With r²SCAN+rVV10, we obtain for C11H11ClN2O4 (P21) a nearest-neighbour bond length d(H–N) of 1.01 Å, a nearest-neighbour bond length d(C–H) of 1.08 Å, a nearest-neighbour bond length d(C–O) of 1.23 Å, a smallest carbon–carbon separation d_min of 1.39 Å and a nearest-neighbour bond length d(C–Cl) of 1.74 Å.

Calculations on LaY₃Mn₄Si₄ (P4mm) with r2SCAN yield a nearest-neighbour bond length d(Mn–Si) of 2.53 Å, a nearest-neighbour bond length d(Y–Si) of 3.01 Å and a nearest-neighbour bond length d(La–Si) of 3.07 Å.

Calculations on RbKAuSb (Ama2) with r²SCAN+rVV10 yield a nearest-neighbour bond length d(Au–Sb) of 2.66 Å, a nearest-neighbour bond length d(K–Au) of 3.52 Å and a nearest-neighbour bond length d(Rb–K) of 3.59 Å.

Calculations on Rb2LaDySe4 (P2/m) with r²SCAN+rVV10 yield a nearest-neighbour bond length d(Dy–Se) of 2.89 Å, a nearest-neighbour bond length d(La–Se) of 3.00 Å and a nearest-neighbour bond length d(Rb–Se) of 3.39 Å.

With r2SCAN, we obtain for CaNiSn₄ (Cmcm) a nearest-neighbour bond length d(Ni–Sn) of 2.57 Å, a smallest tin–tin separation d_min of 3.08 Å and a nearest-neighbour bond length d(Ca–Sn) of 3.19 Å.

With r²SCAN+rVV10, we obtain for TlPuBr₆ (R-3) a nearest-neighbour bond length d(Pu–Br) of 2.68 Å and a nearest-neighbour bond length d(Tl–Br) of 3.59 Å.

Calculations on Zr₄Ni₂N (Fd-3m) with r2SCAN yield a nearest-neighbour bond length d(Zr–N) of 2.27 Å and a nearest-neighbour bond length d(Zr–Ni) of 2.70 Å.

With r²SCAN+U, we obtain for Mg₂UMoO₆ (R3) a nearest-neighbour bond length d(Mg–O) of 2.03 Å, a nearest-neighbour bond length d(Mo–O) of 2.13 Å and a nearest-neighbour bond length d(U–O) of 2.16 Å.